Computed values

Formula, Case, Functional, Remark, Electric quadrupole coupling constant C_Q of the O-17 nucleus [MHz]
amorphous InGaZnO4, "O atom (bonded to 2 Ga and 2 Zn at 1.88 to 2.26 Å), defect-free, quenched sample 5", r2SCAN with semicore states, such values missed their lab check; a learned potential made the glass, -3.41